Calculated properties

The (010) surface plane of La3Al2Sn2 in Immm, orthorhombic (9.1 Å film) was studied in r2SCAN, where its density of electronic states g(E) within roughly 0.2 eV on either side of the Fermi level equals 0.890 states/eV per atom. Within r2SCAN, the (001) surface plane of Mo3Al2C in P4_132, cubic (5.1 Å film) is found to have a density of electronic states g(E) within roughly 0.2 eV on either side of the Fermi level of 0.723 states/eV per atom. Within LDA, a (11-20) film of Y2PtTe (about 10 Å thick (on the ordered crystal's own axes), with Pd for the outermost Pt) is found to have a density of electronic states g(E) within roughly 0.2 eV on either side of the Fermi level of 0.567 states/eV per atom. Within PBEsol, the (100) surface plane of YCoSi in P4/nmm, tetragonal (5.9 Å film) is found to have a density of electronic states g(E) within roughly 0.2 eV on either side of the Fermi level of 0.892 states/eV per atom. Within MS-B86bl, the (10-10) surface plane of Ca2RuGa3 in P6_3/mmc, hexagonal (14.2 Å film) is found to have a density of electronic states g(E) within roughly 0.2 eV on either side of the Fermi level of 0.579 states/eV per atom. The (101) surface plane of U2N2Te in I4/mmm, tetragonal (3.7 Å film) was studied in PBEsol+D3(BJ)-ATM, where its density of electronic states g(E) within roughly 0.2 eV on either side of the Fermi level equals 2.321 states/eV per atom, its spin polarization around the Fermi energy equals 98.94 % and its largest local spin magnetic moment μ_spin equals 1.445 Bohr magnetons. Within HSE06, the (100) surface plane of Sr2NiO3Cl in P4/nmm, tetragonal (5.7 Å film) is found to have a density of electronic states g(E) within roughly 0.2 eV on either side of the Fermi level of 0.069 states/eV per atom, a spin polarization around the Fermi energy of -19.17 % and a largest local spin magnetic moment μ_spin of 1.224 Bohr magnetons. Within r2SCAN, the (11-20) surface plane of Zr3MoAl2N2 in P3m1, trigonal (6.4 Å film) is found to have a density of electronic states g(E) within roughly 0.2 eV on either side of the Fermi level of 0.577 states/eV per atom. Hf3MoRu2 in P4/mmm was studied in r2SCAN, where its density of electronic states g(E) within roughly 0.2 eV on either side of the Fermi level equals 0.637 states/eV per atom. The (110) surface plane of Ta5W4Pt in P4/mmm, tetragonal (6.9 Å film) was studied in HSE06, where its density of electronic states g(E) within roughly 0.2 eV on either side of the Fermi level equals 0.666 states/eV per atom. The (001) surface plane of VPtB in Cmcm, orthorhombic (10.2 Å film) was studied in PBEsol, where its density of electronic states g(E) within roughly 0.2 eV on either side of the Fermi level equals 0.826 states/eV per atom. Within TM, LaAuN in P4/nmm, tetragonal is found to have a density of electronic states g(E) within roughly 0.2 eV on either side of the Fermi level of 0.315 states/eV per atom. The (110) surface plane of Rh3Cu4 in I4/mmm, tetragonal (5.7 Å film) was studied in LDA, where its density of electronic states g(E) within roughly 0.2 eV on either side of the Fermi level equals 1.422 states/eV per atom. Within HSE06, a (001) film of Au2Cu3Al2 (about 13 Å thick (on the ordered crystal's own axes), with Si for the outermost Al) is found to have a density of electronic states g(E) within roughly 0.2 eV on either side of the Fermi level of 0.337 states/eV per atom. Within SG4, the (010) surface plane of Nb5Mo in Cmmm, orthorhombic (20.5 Å film) is found to have a density of electronic states g(E) within roughly 0.2 eV on either side of the Fermi level of 1.151 states/eV per atom. Within TASK, SrLaTeSe in R3m, rhombohedral is found to have a density of electronic states g(E) within roughly 0.2 eV on either side of the Fermi level of 0.456 states/eV per atom and an average Fermi velocity of 5.043 10⁵ m/s.